First-principles data

## Ba4PtO (Cmcm)
r2SCAN meta-GGA results
elastic constant (C44): 10.8 GPa
elastic constant (C55): 9.2 GPa
elastic constant (C66): 4.8 GPa